Calculated properties

Within r²SCAN, InN (P63mc) with S on 1.39% of the N sites (4.5×10²⁰ cm⁻³) (periodic array of neutral dopants, at the undoped r2SCAN lattice, no spin-orbit coupling) (remark: the same calculation in HSE06 missed its lab check) is found to have a Burstein–Moss shift of the undoped host at the same electron concentration in the rigid-band approximation of 1.357 eV, a Drude effective mass of the dopant-free host with as many conduction electrons, modelled with rigid bands of 0.334 m0 and an unscreened Drude plasma frequency of the pure host with equivalent rigid-band electron doping of 1.36 eV.

Within LC-ωPBE-D3(BJ)/SMD//B3LYP-D4, the wet-etch step in which aqueous H2O2 breaks the In-O bond of the In2O3 cluster model InCl2(H2O)-OIn(OH)2(H2O) while keeping its own O-O bond (with 3 extra explicit water molecules and 1 M etchant, route where the new group first attaches to the metal) (remark: this method missed its lab check; in ωB97M-V/SMD it lies below a neighboring minimum, so is no barrier from that side; includes the metal's uptake of water; the metal may hold too few waters; forms with a further bridge, which can be much lower, were left out) is found to have a free energy of the hydrogen-transfer transition state TS2 with respect to the isolated reactants at 25 °C of -41.4 kJ/mol.

a shorted capacitor of polar (Pca21) HfO2 (001) between B-ended TiB2(0001) electrodes (8 cation planes thick, AlB2-type TiB2 strained to fit the film, abrupt single-domain model, polarization counted from cubic fluorite) was studied in PBEsol on r2SCAN+rVV10 geometries (remark: the same calculation in r2SCAN+rVV10 missed its lab check; includes any change in the interface's bonding), where its ferroelectric modulation of the electron barrier height (polarisation away from minus towards the electrode) equals -0.80 eV.

Within CCSD(T)//ωB97X-D3(BJ), the gas-phase dissociative electron attachment e⁻ + SnCl2(NEtMe) → SnCl2⁻ + NEtMe (remark: not checked against measurements) is found to have a thermochemical threshold at 0 K of -0.51 eV.

Si–O bond cleavage in Si(OSiH3)(OH)2-OSiH3 (a cluster model of SiO2) by H3PO4 together with H3O⁺ in aqueous solution (associative mechanism, 3 additional explicit waters, preformed etchant complex at 1 mol/L) was studied in PBE0-D3(BJ)/SMD//B3LYP-D4 (remark: this method missed its lab check), where its free energy of the pre-reaction complex with respect to the isolated reactants at 25 °C equals 21.3 kJ/mol, its Gibbs energy of activation Δ‡G for TS1 measured from the isolated reactants (formation of the Si-O bond, 25 °C) equals 71.8 kJ/mol, its Gibbs free energy of the first intermediate (adduct) relative to the separated reactants at 25 °C equals 59.5 kJ/mol, its free energy of the hydrogen-transfer transition state TS2 with respect to the isolated reactants at 25 °C equals 67.0 kJ/mol, its Gibbs energy ΔG of the 2nd intermediate (addition complex) relative to the infinitely separated reactants at 25 °C equals 69.5 kJ/mol and its Gibbs free energy of the product complex relative to the separated reactants at 25 °C equals 36.7 kJ/mol.

Ca incorporated on the Y sublattice next to Hf incorporated on the Y sublattice (Ca_Y–Hf_Y) in C-type yttrium oxide (lowest formation energy configuration for each q) was studied in HSE (remark: the supercell may bias an open shell's anisotropy; not checked against measurements), where its ΔEf (q = +1, EF = E_VBM) at a hydrostatic volume change ΔV/V0 = -1.5% equals -64 meV, its ΔEf (q = +1, EF = E_VBM) at a hydrostatic volume change ΔV/V0 = +1.5% equals 59 meV, its E_f(ε) − E_f(0) for charge state q = +1 with EF at the VBM, biaxial strain ε = -2% in the (001) plane, most favorable orientation equals -105 meV, its E_f(ε) − E_f(0) for charge state q = +1 with EF at the VBM, biaxial strain ε = +2% in the (001) plane, most favorable orientation equals 58 meV, its formation energy at -1% strain under [110] uniaxial stress relative to the unstrained crystal, charge state +1, energetically most favourable orientation, Fermi level at the valence band maximum equals -42 meV and its formation energy at +1% strain under [110] uniaxial stress relative to the unstrained crystal, charge state +1, energetically most favourable orientation, Fermi level at the valence band maximum equals 3 meV.

Y incorporated on the Al sublattice next to the N self-interstitial (Y_Al–N_i) in wurtzite aluminum nitride [P6_3mc, no. 186] (charge -1, atom: Al with 5 N at 1.86 to 1.94 Å, 1.9 Å from the defect) was studied in r²SCAN, where its ground-state Bader charge of Al equals 2.42 e and its Bader charge difference Δq of Al (defective minus pristine crystal) equals 0.02 e.

Within r²SCAN, Au incorporated on the Al sublattice (Au_Al) in platinum dialuminide [Fm-3m, no. 225] is found to have an Au Bader charge of -0.62 e, a local magnetic moment on Au of 0 Bohr magnetons, a trace of the relaxation volume tensor of 3.7 Å^3, a closest Au-Pt contact of 2.69 Å and a closest Au-Al contact of 2.92 Å.

Within rev-vdW-DF2, two adjacent substitutional C atoms on S sites within the same S layer of suspended single-layer 2H-WS2 (remark: not checked against measurements) is found to have an E_bind (neutral defects, isolated defects minus complex) of 0.05 eV.

Within r²SCAN, La incorporated on the Zr sublattice next to Si incorporated on the Hf sublattice (La_Zr–Si_Hf) in HZO [Pc, no. 7] (polar orthorhombic phase, Hf and Zr in alternate (001) planes, charge -1, C1 symmetry, local vibrational mode: the 3rd highest of 3) (remark: may lie within the host's longitudinal optical band) is found to have a KE(defect Si)/KE(mode) of 0.16, a KE(O)/KE(mode) for O at 1.69 Å from defect Si (higher ratio of 2 such atoms) of 0.10, a mode kinetic energy fraction on O at 1.69 Å from the defect Si atom (lower value of 2 such neighbors) of 0.09, a kinetic energy fraction of the mode localized on an O atom near the defect of 0.04, a fraction of the mode's kinetic energy on one O atom 1.66 Å from the defect Si atom of 0.04 and a fraction of the mode's kinetic energy on one O atom 1.68 Å from the defect Si atom of 0.03.

Within HSE06-D3(BJ)//r2SCAN+rVV10, the etch step (*Ge)2(*GeH)Ge(SH) + HF(g) + H2O(g) → (*Ge)2GeF(SH) + *GeH2 + H2O(g) (HF breaking the Ge-Ge dimer bond, with H2O as the proton's relay) on half-SH, half-H terminated Ge(100)-(2×1) surface (one of each per dimer, every SH on the same side of the row) (site Ge coordinated initially by S (2.26 Å) plus Ge (2.45, 2.46, 2.50 Å), 1.28 nm² surface cell) (remark: r2SCAN+rVV10 missed its lab check on barriers) is found to have a barrier height measured from the adsorbed state of 1.66 eV, an apparent activation barrier relative to the separated reactants of 0.61 eV and an ETS − E_products(ads) of 1.12 eV.

the reaction CoCl2(thf)(g) + e⁻ → CoCl(thf)(g) + Cl⁻(g) (thf: tetrahydrofuran) was studied in B2GP-PLYP-D3(BJ)//ωB97X-D3(BJ) (remark: not checked against measurements; spin-contaminated), where its thermochemical threshold at 0 K equals 0.18 eV.

Within r2SCAN+rVV10, the reaction O-H* + O-AlCl2* → (O)2AlCl* + HCl (later ligand exchange; following O-H* + AlCl3 → O-AlCl2* + HCl; the grafted Al is bonded to one O and two OH of the surface) on amorphous Ta2O5 with 4.7 OH per nm² (1.27 nm² cell) (remark: one patch of a glass that a learned potential made) is found to have a ΔZPE‡ of -0.13 eV and a zero-point correction to ΔE_rxn, to the separated products of -0.14 eV.

Within HISS, H interstitial in amorphous In-Ge-O (In:Ge = 5:1) (155-atom supercell, sample 2, EF at the CBM, referenced to ½H2) (remark: a learned potential made the glass; not checked against measurements; includes a lasting rearrangement of the glass) is found to have a formation energy of a hydroxyl with two nearby trapped electrons at the most stable site in charge state -1 of -0.25 eV.

Within r²SCAN, a Ga atom (bonded to 4 O; 3.36 Å from the defect) at interstitial H (charge -1; as a hydroxyl; nearest metals In at 2.6 Å, In at 2.6 Å, Ga at 2.7 Å, In at 2.7 Å and Ga at 3.0 Å) in non-crystalline In–Ga–Zn oxide with [In]:[Ga]:[Zn] = 3:2:1 (remark: not checked against measurements; a learned potential made the glass; it may ionize in a larger cell; metals trap two of the electrons, and in HSE06 such forms are almost never as stable as charge +1; without the cell's charged background, about 0.2 eV higher per unit of positive charge; with the core hole its sign may differ) is found to have an initial-state gallium 1s core-electron binding energy minus its mean value in the film without defects of -0.03 eV and a Ga 1s binding energy shift in the initial-state approximation, relative to the same atom without the defect of 0.06 eV.

the reaction SiH(CH3)3* → SiH(CH3)2* + CH3* on Ru(0001) precovered with 5.9 Cl per nm² (1.02 nm² cell) was studied in harmonic transition-state theory on RPBE//rev-vdW-DF2 (remark: the barrier may be too high, as the path starts above the reactants' lowest state; only an estimate, as no saddle converged; may be too fast, as any rise to the separated fragments isn't counted; the reactant is unbound in this method, so this means little), where its log10 kf(200 °C) in s⁻¹ equals -2.6, its log10 kf(300 °C) in s⁻¹ equals -0.2 and its log10 kf(400 °C) in s⁻¹ equals 1.4.

gaseous SnHMe3 (name: hydridotrimethyltin) was studied in binary-encounter-Bethe (BEB) theory on G0W0 levels//ωB97X-D3(BJ) (remark: not checked against measurements), where its electron collisional ionisation rate coefficient in a Maxwellian plasma with kT_e = 2 eV equals 3.7e-16 m³/s, its electron collisional ionisation rate coefficient in a Maxwellian plasma with kT_e = 3 eV equals 3.2e-15 m³/s, its electron collisional ionisation rate coefficient in a Maxwellian plasma with kT_e = 5 eV equals 2.1e-14 m³/s and its electron collisional ionisation rate coefficient in a Maxwellian plasma with kT_e = 10 eV equals 1.1e-13 m³/s.

Re on Mo's site next to interstitial H in 2H-MoS2 [P63/mmc] (2H polytype, at the measured lattice, charge 0, Cs symmetry) was studied in RPBE, where its bond length r(H–S) in the defect centre equals 1.411 Å.

Within LAK on r2SCAN geometries, tin-doped AlSb (F-43m) with a dopant concentration of 5.4×10²⁰ atoms/cm³ (3.12% of the aluminum replaced) (periodically repeated neutral impurity, at the pure host's r2SCAN+rVV10 lattice constants, SOC not included) (remark: not checked against measurements; its carriers are neither clearly free nor bound) is found to have a change in VBM energy due to doping, with the host atom cores as reference of -0.018 eV, a VBM spectral weight of 99 %, an atom-projected weight of Sn at the valence band edge EV of 1.0 % and a valence band edge spin splitting (minority minus majority) of 0.008 eV.

the clean (10-10) surface of GaN following HBr adsorption to a coverage of 4.1 molecules/nm² (0.99 nm² supercell) was studied in HSE06//r2SCAN+rVV10, where its E_VBM − E_vac for the upper half of the slab equals -7.65 eV and its LUMO energy of the top half of the slab with respect to the vacuum level equals -3.66 eV.

Within r²SCAN, the oxygen vacancy with added chlorine near the interface between HfO2 and (001) silicon (d = 0.3 Å from interface 1 (upper Si(001)/a-HfO2 interface) into amorphous HfO2) (remark: one site in one model; the defect moves or rebonds away from this site; includes a wider rearrangement of the stack; not checked against measurements) is found to have a chlorine binding energy (positive when bound, relative to the free atom) for a charge-conserving reaction at q = +1 of 5.13 eV.

Within rev-vdW-DF2, TaF5 adsorbed on Si-terminated TaSi2(10-12) precovered with 15.7 F per nm² (1.53 nm² cell) (remark: the surface itself rearranges; the layer rearranges into a lower form than its reference; an adsorbed state may be short-lived; it may split as it lands; the layer has a lower arrangement that the search missed; the search may have missed a lower arrangement of the layer; may include a further rebuilding of the surface) is found to have a sum of net atomic Bader charges over the adsorbate of -0.42 e, a change in surface work function after adsorption of 0.01 eV and a highest adsorbate normal-mode frequency (harmonic approximation) of 704 1/cm.

N on Si's site near the interface of nitrided SiO2 on Si(001) (7.6 Å into the Si from interface 1) was studied in TASK (remark: one site in one model; shallow levels aren't counted), where its preferred charge state for a Fermi level at the Si valence-band edge equals 1 e and its stable charge state at the Si CBM equals -1 e.

Within HSE, La on Hf's site next to N on O's site in HfSiO4 [I41/amd] (in its lowest form at each charge) (remark: the supercell may bias an open shell's anisotropy; not checked against measurements) is found to have a formation energy change ΔE_form of the defect in charge state 0 for a -1.5% hydrostatic change in cell volume of 440 meV, a formation energy change ΔE_form of the defect in charge state 0 for a +1.5% hydrostatic change in cell volume of -429 meV, a formation enthalpy change of the defect in charge state 0 with -2% equibiaxial strain in the (001) plane of 864 meV, a formation enthalpy change of the defect in charge state 0 with +2% equibiaxial strain in the (001) plane of -761 meV, a change in defect formation energy at -1% strain under uniaxial stress along [100] for charge state 0, most favorable orientation of 169 meV and a change in defect formation energy at +1% strain under uniaxial stress along [100] for charge state 0, most favorable orientation of -220 meV.